DFT results

Task: estimate the HISS result for the (001) monoclinic strontium molybdate surface in No. 14 (film 3.5 angstroms in thickness).
Answer: electron affinity χ 2.19 eV

Q: What does HSE06 give for the (010) monoclinic Al4RhIr surface in No. 12 (film 5.4 angstroms in thickness)?
A: The E_vac − EF is 4.77 eV.

Task: estimate the HSE06+D3 result for a sheet of monoclinic InBiTe3 in No. 11 (layer count 2).
Answer: calculated electronic band gap 0.95 eV

Task: estimate the PET-OMat-S (machine-learned potential) result for tetragonal Ni2MnW in No. 139.
Answer: G_VRH 103.4 GPa, aggregate Young's modulus Y (VRH) 262.9 GPa, C11 253.5 GPa, C12 163.6 GPa, C13 141.5 GPa and C33 331.0 GPa

Task: estimate the AM05+U result for cubic FeK2O6I in No. 225 (remark: not the ground state).
Answer: largest single-site spin moment (m_max) 4.224 μ_B

Task: estimate the AM05 result for cubic SnInCu in No. 216.
Answer: DOS within ~0.4 eV of EF 0.350 states/eV per atom

Task: estimate the r²SCAN result for CaZrGe2O7 in C2.
Answer: volume per atom 13.5 A^3/atom

Task: estimate the HSE06 result for a Pb_{In} center in TiAl3-type InPd3 (1 out of 8).
Answer: energy of substitution 0.68 eV